Task: estimate the r2SCAN+rVV10 result for a rearranged configuration of the OH-covered amorphous Al2O3 surface after exchange of 1.8 OH groups per nm² for F (1.11 nm² cell) (remark: one patch of a glass that a learned potential made).
Answer: no. of broken back bonds (whole cell) 0.0

Task: estimate the r2SCAN+rVV10 result for wurtzite ZnO(10-10) (initially clean) at a coverage of 1.5 HBr/nm² (1.34 nm² cell).
Answer: no. of broken back bonds (whole cell) 0.0

Task: estimate the r2SCAN+rVV10 result for initially bare rutile TiO2(110), after replacing 0.9 O per nm² by 2 F each (1.15 nm² cell) (remark: a rebuilt layer, which a real surface needn't reach; sensitive to the slab's thickness).
Answer: no. of broken back bonds (whole cell) 1

Q: What does r2SCAN+rVV10 give for monolayer MoS2 with O_S substitutions at a density of 5.7 nm⁻² (1.40 nm² cell)?
A: The no. of broken back bonds (whole cell) is 0.0.